Compound	Space group	System	Method	Remark	Result
fluorinated β-Ga2O3(010) with 2.9 terminal and 8.7 bridging F per nm²	-	surface F atom (bonded to Ga, and to Si of the adsorbate; 0.1 Å below the adsorbate-free surface's top heavy atom) beside reacted SiMe3Cl (split into C3H9Si (on F) and Cl (on Ga)), θ = 0.73 nm⁻²	PBEsol ΔSCF on r2SCAN+rVV10 geometries	its lab check passed, but had no case like this; the surface is metastable, as it has a lower form; other products may be lower	F 1s BE (vs. E_vac of the adsorbate-free surface, one-point calibration to experiment) 692.73 eV
HfZrO4	Pc	Al on Zr's site next to W on Hf's site, polar orthorhombic phase, Hf and Zr in alternate (001) planes, charge -2, spin 3/2, about C1 symmetry, nucleus: O with 1 Al at 1.87 Å, 1 W at 2.09 Å and 1 Zr at 2.15 Å, 2.09 Å from the atom with the most spin	PBEsol on HSE06 geometries	-	¹⁷O hyperfine coupling (Axx + Ayy + Azz)/3 -3.79 MHz; axial component of the ¹⁷O hyperfine tensor, (A∥ − A_iso)/2 2.94 MHz; ¹⁷O quadrupole coupling constant 3.07 MHz; spin density integrated over the atom's Voronoi cell 0.133 electrons
β-Si3N4(10-10) with 4.5 NH2 and 4.5 NH per nm²	-	band of the rock of NH2 bonded to Si (the higher in wavenumber of 2 such; one mode per cell) at the reacting site after the step N-H* + Hf(NMe2)4 → N-Hf(NMe2)3* + HNMe2, 1.3 nm² cell	rev-vdW-DF2	such values missed their lab check in r2SCAN+rVV10; the product may have lower forms	ω_harm 913 cm-1
the transition state for diffusion of N into the Mo(100) surface	-	the most weakly bound atom of an adsorbed layer of 5.0 N atoms/nm² (4 per cell), with the others left on the surface, between its most stable site up to 2.15 Å deep and that 2.15 to 4.3 Å deep	rev-vdW-DF2	-	vibrational wavenumber of N in the frozen host (lower of two modes normal to the path) 527 cm-1; upper transverse-mode frequency of nitrogen in the rigid-lattice approximation 699 cm-1
a-In-Ga-O (cation ratio In:Ga = 3:1)	-	O atom (bonded to 3 In and 1 Ga; 2.75 Å from the defect) at an O vacancy with one H 3.6 Å away (charge -1; as H on metal; the missing O was bonded to 3 In and 1 Ga; the metals nearest to the vacant site are Ga at 1.3 Å, In at 1.7 Å, In at 2.6 Å, In at 2.6 Å and In at 3.7 Å)	r²SCAN	such values missed their lab check; a learned potential made the glass; metals trap two of the electrons, and in HSE06 such forms are almost never as stable as charge +1	¹⁷O NMR quadrupolar coupling parameter C_Q 3.35 MHz; EFG asymmetry parameter η 0.49
P-doped amorphous SiO2 (PSG) with eight Si atoms for every P atom (simulation cell Si32P4O74)	-	reaction Si-O + CH3OH → Si-OCH3 + H-O of one molecule with one Si-O bond, a single typical 1.61 Å bond between the attacked Si (bound to 4 O) and the leaving O (bound to 2 Si, bond angle 162°)	r2SCAN+rVV10	barely checked against measurements; the glass is a bond-switching model; probably about 0.2 eV too low, to judge by coupled cluster on molecules	barrier height ΔE‡ relative to the infinitely separated molecule and glass 1.53 eV; activation energy Ea from the lowest-energy pre-reaction state at the bond 2.06 eV
3C-SiC	F-43m	P on Si's site next to a vacancy of Si, 3C polytype, charge -1, spin 1, about Cs symmetry, nucleus: Si with 4 C at 1.82 to 1.92 Å, 1.82 Å from the atom with the most spin, mean of 2 alike	DD-PBE0 on HSE06 geometries	the isotropic part lacks core polarization	²⁹Si isotropic hyperfine coupling constant 11.2 MHz; anisotropic ²⁹Si hyperfine constant b (A∥ = a + 2b) -0.46 MHz
zinc blende GaSb	-	interstitial Na diffusion, path: the lowest for long-range travel, charge +1	HSE	not checked against measurements	ΔP_min, lowest principal value of the transition-state elastic dipole tensor less the orientational average of the ground-state one (P > 0 for expansion) -2.1 eV; ΔP2 (ΔP1 ≤ ΔP2 ≤ ΔP3), principal values of the saddle-point elastic dipole minus the orientation-averaged ground-state dipole, positive = expansive 4.2 eV; maximum eigenvalue of the elastic dipole difference P_saddle − ⟨Pgs⟩, with ⟨ ⟩ the average over orientations (positive = expansive) 4.2 eV
a-In–Ga–Zn–O with cation ratio In:Ga:Zn = 1:2:1	-	O atom (bonded to 3 Ga and 1 Zn; to 3 Ga without the defect; 3.24 Å from the defect) at an O vacancy (charge 0; the missing O was bonded to 1 In and 2 Ga; nearest metals Ga at 1.6 Å, In at 1.9 Å, Ga at 2.4 Å, Zn at 2.8 Å and In at 3.6 Å)	r²SCAN	not checked against measurements; a learned potential made the glass; with the core hole its sign may differ	initial-state O 1s core-level binding energy shift relative to the O average in the defect-free film -0.13 eV; change in the atom's initial-state O 1s binding energy on introducing the defect -0.23 eV
hexagonal La2O3	P-3m1, trigonal	Fe-for-La substitution, charge +1, spin 3, about Cs symmetry, nucleus: La with 7 O at 2.33 to 2.71 Å, 3.38 Å from the atom with the most spin	HSE	-	spin density integrated over the atom's Voronoi cell 0.000 electrons; Np↑ − Np↓ in the atom's PAW sphere 0.001 electrons; atomic d spin population ρd (PAW sphere) -0.002 electrons
H/Ge(111) at a coverage of one H on every top-layer Ge atom	-	etch step (*Ge)Ge(OH)3 + HF(g) → *GeH + GeF(OH)3(g) (HF breaking the last Ge-Ge back bond), 1.25 nm² slab model	transition-state theory on HSE06-D3(BJ)//r2SCAN+rVV10	r2SCAN+rVV10 missed its lab check on barriers	log₁₀[r(1 Torr, 25 °C)/s⁻¹] for reaction from the gas phase (r per free site) -23.7; log₁₀[r(1 Torr, 250 °C)/s⁻¹] for reaction from the gas phase (r per free site) -12.8; log₁₀[r(1 Torr, 600 °C)/s⁻¹] for reaction from the gas phase (r per free site) -6.8; log10 of the rate constant in s⁻¹ for passage from the adsorbed state through the TS at 25 °C -21.8; log10 of the rate constant in s⁻¹ for passage from the adsorbed state through the TS at 250 °C -7.1; log10 of the rate constant in s⁻¹ for passage from the adsorbed state through the TS at 600 °C 0.7
IrCp(CO)2 adsorbed on Ir(211) precovered with 5.5 H per nm²	-	1.82 nm² cell	rev-vdW-DF2	an adsorbate's ring lies on the surface, and has nearly left its metal	adsorbate net charge from Bader charge analysis -0.21 e; work-function difference between the surface with and without the adsorbate -0.32 eV; highest adsorbate normal-mode frequency (harmonic approximation) 3097 cm-1
free-standing rutile (P42/mnm) GeO2(110) slab with 6 cation layers	-	2×1 cell, bare, 2 La on Ge sites and 1 O vacancy per 36 Å² cell, dopants in the middle layers	r2SCAN+rVV10	not checked against measurements; the k-mesh can miss a band edge	E_vac − E_VBM at the surface with the higher E_vac 8.20 eV; depth of the valence band maximum below the lower of the two surface vacuum levels 6.44 eV; depth of the conduction band minimum below the higher of the two surface vacuum levels 7.60 eV; electron affinity of the surface with the lower vacuum level 5.84 eV; computed Eg (counting any surface states) 0.60 eV
pristine TiN (100) facet	-	C atom (in C12H29N3Ta; bonded to 3 H and C; one of 7 alike) of the adsorbed product of the step Ta(NtBu)(NEt2)3 → Ta(NtBu)(NEt2)2* + NEt2*, θ = 0.86 nm⁻²	RPBE ΔSCF on r2SCAN+rVV10 geometries	not checked against measurements; the product may have lower forms; the hole is probably overscreened in this small cell	core-level C 1s binding-energy shift (relative to C bonded to 3 H and C in gaseous Ta(NtBu)(NEt2)3, C-C 1.53 Å, after adding the adsorbate-free surface's work function) -1.29 eV
reaction of aqueous HF with Si(SiH3)3-H (a cluster model of silicon) that breaks the Si-H bond	-	+1 explicit H2O, [etchant] = 1 M, direct attack, no adduct formed	ωB97M-V/SMD//B3LYP-D4	this method missed its lab check	electronic energy of the pre-reaction complex with respect to the separated reactants -11.3 kJ/mol; relative electronic energy of the TS (Si-F formation, Si-H cleavage, 2 H transfers) vs. separated reactants 111.8 kJ/mol; product complex (PC) electronic energy relative to infinitely separated reactants -52.0 kJ/mol
reaction Al(CH3)3* → Al(CH3)2* + CH3* on Al-terminated RuAl(100) precovered with 2.5 Me-amd per nm²	-	1.61 nm² cell, Me-amd: N,N'-dimethylacetamidinate	harmonic transition-state theory on r2SCAN+rVV10//rev-vdW-DF2	the same calculation in rev-vdW-DF2 missed its lab check on clean surfaces' barriers; the layer rearranges into a higher form than its reference, and a lower one may exist	log10 k_fwd (s⁻¹) at 200 °C 1.1; log10 k_fwd (s⁻¹) at 300 °C 3.2; log10 k_fwd (s⁻¹) at 400 °C 4.7; log10 of the reverse reaction rate per site in s⁻¹ at unit coverages and 300 °C 5.0
wurtzite ZnO	P63mc	Cu on Zn's site next to In on Zn's site, charge +1, spin 1/2, about C1 symmetry, nucleus: O with 2 Zn at 1.99 Å, 1 In at 2.03 Å and 1 Cu at 2.14 Å, 2.14 Å from the atom with the most spin	DD-PBE0 on HSE06 geometries	rough, as it's sensitive to the k-mesh	¹⁷O hyperfine coupling (Axx + Ayy + Azz)/3 0.63 MHz; axial component of the ¹⁷O hyperfine tensor, (A∥ − A_iso)/2 -1.35 MHz
wz-GaN:Zn,Si with 16.7% Zn and 16.7% Si as percentages of all cation sites	-	(0001) film, -2% biaxial strain, one Ga32Zn8Si8N48 SQS, lowest-barrier unconstrained switching path found, 48 f.u.	r²SCAN	not checked against measurements	transition-state energy for polarization switching, relative to the initial polar state 114.6 meV per formula unit
dissociation of adsorbed SiCl3I into adsorbed SiCl3 and I on the Co/Si-terminated CoSi2(110) surface	-	-	rev-vdW-DF2	-	TS Si···I distance (bond cleavage) 2.61 Å; abs(ν_imag) at the TS, rigid slab 75 cm-1; net atomic Bader charges summed over the adsorbate in the transition state -0.14 e; ΔZPE‡ (forward) -0.02 eV
strontium and tin co-doped GaN, hexagonal BN-like polymorph with planarity enforced, 4.17% and 4.17% of cation sites respectively	-	zero stress, one Ga44Sr2Sn2N48 special quasirandom structure (SQS)	GGA-PBEsol	not checked against measurements	a 3.363 Å; c-axis lattice parameter 4.745 Å
NTa	P-62m, hexagonal	Zn-for-Ta substitution, energetically preferred site among the inequivalent ones	RPBE on r2SCAN geometries	not checked against measurements; may not be converged with the cell's size	solution energy of Zn relative to bulk Zn and bulk Ta 2.91 eV
wurtzite ZnO with Ca on 25% of the cation sites	-	(0001) film at +1% biaxial strain, one quasi-random Zn36Ca12O48 cell, uniform polarization reversal through the layered hexagonal structure	r2SCAN+rVV10	this method missed its lab check; real films switch at far lower fields	forward intrinsic coercive field (maximum-slope estimate from the switching path) 16.6 MV/cm; ideal coercive field from the steepest point of the switching energy profile, backward 16.0 MV/cm
chlorine-terminated m-HfO2(-111) with a Cl surface density of 9.2 nm⁻²	-	ligand transfer Cl* + Al(CH3)3 → CH3* + AlCl(CH3)2, which hands CH3 to a top Hf atom (originally bonded to 4 O and 3 Cl), A = 1.31 nm² per surface cell	r2SCAN+rVV10	a far lower form of the product probably exists; includes the strain of a crowded layer	zero-point energy correction to the reaction energy, from separated reactants to separated products 0.04 eV
Al3Pd2	P-3m1, trigonal	freestanding 1.03-nm-thick (0001)-oriented thin film, slab of 10 atomic layers cleaved to leave Al 1.02 Å above the underlying Pd plane on each face	RPBE on rescaled r2SCAN geometries	not checked against measurements	energy ΔE above the bulk crystalline phase (T = 0 K) 0.258 eV per atom; excess energy per unit nominal surface area at 0 K 1.31 J m⁻²
reaction AlCpCl2* → AlCpCl* + Cl* on Al-terminated Ni2Al3(10-11)	-	-	RPBE//rev-vdW-DF2	this method puts whole depositions too far uphill	reaction energy with each species adsorbed separately 0.11 eV
a-In–Ga–Zn–O with cation ratio In:Ga:Zn = 1:1:4	-	O atom (bonded to 2 In and 2 Zn; 2.52 Å from the defect) at interstitial H (charge -1; as H on metal; nearest metals Zn at 1.9 Å, In at 1.9 Å, Zn at 2.2 Å, Zn at 2.5 Å and Zn at 3.2 Å)	r²SCAN	not checked against measurements; a learned potential made the glass; usually not the lowest form at this charge; includes a lasting rearrangement of the glass; without the cell's charged background, about 0.2 eV higher per unit of positive charge; with the core hole its sign may differ	initial-state O 1s core-level binding energy shift relative to the O average in the defect-free film 0.14 eV; change in the atom's initial-state O 1s binding energy on introducing the defect -0.30 eV
conversion of adsorbed CpRh(cod) into adsorbed (cod)Rh(cyclo[CCHCHCHCH]) plus adsorbed H on rhodium (111)	-	cod: 1,5-cyclooctadiene	harmonic transition-state theory on optB88-vdW//rev-vdW-DF2	the same calculation in rev-vdW-DF2 missed its lab check on barriers; an adsorbate's ring lies on the surface, and has nearly left its metal	log10 of the reverse reaction rate per site in s⁻¹ at unit coverages and 300 °C -7.4
noncentrosymmetric orthorhombic Pca2₁ polymorph of ZrO2	-	(101) film, -2% biaxial strain, homogeneous switching with exchange of the polar and spacer layers	GGA-PBEsol	not checked against measurements	transition-state energy for polarization switching, relative to the initial polar state 41.3 meV per formula unit; Ps along c (ΔP/2) 59.1 μC/cm²
the reaction C2H4* → 2 CH2* on Si-terminated HfSi(210) (axes b < c < a)	-	-	r2SCAN+rVV10//rev-vdW-DF2	the same calculation in rev-vdW-DF2 missed its lab check	reaction barrier measured from the adsorbed reactant 1.30 eV; energy of the activated complex relative to the reactant in the gas phase 0.41 eV
C	Fd-3m, cubic	substitutional vanadium, charge 0, spin 1/2, about D2d symmetry, nucleus: C with 4 C at 1.50 to 1.56 Å, 2.58 Å from the atom with the most spin, mean of 8 alike	HSE	-	¹³C hyperfine tensor eigenvalue with the smallest absolute value 20.4 MHz; middle principal component of the carbon-13 HFC tensor (ordered by magnitude) 20.6 MHz; ¹³C hyperfine tensor eigenvalue with the largest absolute value 26.1 MHz; core spin-polarisation contribution to the ¹³C Fermi contact term -0.88 MHz
gas-phase channel e⁻ + Pt(CO)2·C5H5N → Pt(CO)2 + C5H5N•⁺ + 2 e⁻	-	py: pyridine	r2SCAN-D4//ωB97X-D3(BJ)	not checked against measurements	Eth (thermochemical, 0 K) 9.60 eV
Ti adatom on the Si-terminated C54 TiSi2(011) surface	-	top atoms shifted to the lowest form found in the cut's own cell, with a the shortest axis and c the longest	r2SCAN + transition-state theory with r2SCAN vibrations	this method missed its lab check on pure metals' adatoms; its lowest form is Si vacancy plus Si adatom plus Ti adatom; a lower path may exist; a lower form of the defect may exist; uses lower magnetic states in which it wasn't relaxed; this form of the face wouldn't be stable in equilibrium	decimal logarithm of the defect diffusivity in cm²/s for surface migration across [-100] at 300 °C -14.7